{"compound": "monoclinic CuMo3", "space_group": "P2/m", "method": "HSE06 hybrid DFT", "density of states within about 0.2 eV of the Fermi energy [states/eV per atom]": 0.510, "average band velocity magnitude at E_F [10⁵ m/s]": 4.791}
{"compound": "rhombohedral RuSc2PbO6", "space_group": "R3", "system": "under biaxial strain of -1% in the (0001) plane", "method": "DFT (PBEsol)", "density of states within about 0.2 eV of the Fermi energy [states/eV per atom]": 0.483, "near-E_F spin polarization [%]": -97.34, "maximum local spin moment [Bohr magnetons]": 1.151, "strain energy per atom [meV/atom]": 1.929, "average in-plane stress (tensile positive) [GPa]": -2.412}
{"compound": "tetragonal RhV2Si2", "space_group": "P4/mbm", "system": "lattice fixed to that of Ti2RhSi2", "method": "r²SCAN+D3(BJ)-ATM", "density of states within about 0.2 eV of the Fermi energy [states/eV per atom]": 0.600, "near-E_F spin polarization [%]": 35.83, "maximum local spin moment [Bohr magnetons]": 1.388}
{"compound": "Zr3RhAl3Sn2", "space_group": "P-62m", "method": "HSE06 hybrid DFT", "density of states within about 0.2 eV of the Fermi energy [states/eV per atom]": 0.721}
{"compound": "tetragonal MgHf", "space_group": "P4/nmm", "system": "lattice fixed to that of HfCd", "method": "HSE06 hybrid DFT", "density of states within about 0.2 eV of the Fermi energy [states/eV per atom]": 0.348}
{"compound": "tetragonal BiSr2H2", "space_group": "I4/mmm", "system": "lattice fixed to that of Sr2BiF2", "method": "HSE06 hybrid DFT", "density of states within about 0.2 eV of the Fermi energy [states/eV per atom]": 0.132}
{"compound": "trigonal Al3InN2As2", "space_group": "P3m1", "method": "DFT (PBEsol)", "density of states within about 0.2 eV of the Fermi energy [states/eV per atom]": 0.110, "Hill shear modulus [GPa]": 33.56, "isotropic Young's modulus in the Voigt–Reuss–Hill (VRH) scheme [GPa]": 90.25, "C11 [GPa]": 134.7, "C12 [GPa]": 82.90, "C13 [GPa]": 60.92}
{"compound": "orthorhombic AlCo3Mn2", "space_group": "Cmmm", "system": "under biaxial strain of +2.25% in the (100) plane", "method": "rev-vdW-DF2", "density of states within about 0.2 eV of the Fermi energy [states/eV per atom]": 0.515, "near-E_F spin polarization [%]": 77.01, "maximum local spin moment [Bohr magnetons]": 2.728}
{"compound": "orthorhombic CdZnBa4", "space_group": "Cmmm", "system": "under biaxial strain of -4.5% in the (001) plane", "method": "r2SCAN meta-GGA", "density of states within about 0.2 eV of the Fermi energy [states/eV per atom]": 1.004, "strain energy per atom [meV/atom]": 19.29, "average in-plane stress (tensile positive) [GPa]": -1.619}
{"compound": "tetragonal IrYSi3", "space_group": "I4mm", "method": "DFT (PBEsol)", "density of states within about 0.2 eV of the Fermi energy [states/eV per atom]": 0.279}
{"compound": "Li2BaSbP", "space_group": "I4mm", "system": "on the lattice of Li2BaAsP", "method": "optB86b-vdW", "density of states within about 0.2 eV of the Fermi energy [states/eV per atom]": 0.080}
{"compound": "orthorhombic TiSc2N3", "space_group": "Immm", "system": "lattice fixed to that of Sc2ZrN3", "method": "DFT (PBEsol)", "density of states within about 0.2 eV of the Fermi energy [states/eV per atom]": 0.266}